Simulation summary

With vdW-DF-cx, we obtain for LuTeH (P-6m2) a K0 of 73 GPa.
Calculations on a sheet of SiTe (P-3m1) (2 layers) with MS-PBEl yield a DOS within ~0.2 eV of EF of 0.139 states/eV per atom.
With DFT-r2SCAN, we obtain for substitutional Fe on the Ta site (Fe_Ta) (site 2 of 2) in SrTa4O11 (P6_322) (1 in 8) a theoretical largest Eg near the Fermi energy of 0.923 eV and a theoretical HOMO-LUMO gap of 0.923 eV.
Calculations on substitutional S on the Se site (S_Se) in CdInGaSe2Te2 (C2) (1 in 10) with DFT-r2SCAN yield a cell parameter a of 8.555 Å, a b-axis lattice constant of 11.43 Å, a c lattice constant of 6.147 Å, an average distance from the dopant site to its 3 nearest neighbors of 2.468 Å and a ΔV_atom/V_atom of -0.573 %.
Calculations on a neutral Ni vacancy (next to 10 Ni and 2 Ti) in TiNi7 (Fm-3m) (32-atom cell, Ti-rich) with DFT-PBEsol yield an energy of formation of 1.48 eV.
Calculations on a neutral Mg vacancy (V_Mg) in MgAuCu2 (P4/mmm) (32-atom cell, from the pure elements) with r²SCAN+SOC (remark: doubtful: it includes the strain energy of another functional's geometry) yield an energy of formation of 1.63 eV.
With BEEF-vdW, we obtain for the (10-11) surface of CaMg2P2O8 (P-3) (3.8 Å film) an electron affinity (EA) of 3.25 eV.
Calculations on a free-standing 2D crystal of ZrSeTe (P6_3mc) (5 layers) with DFT-r2SCAN yield an ionization potential of 5.00 eV.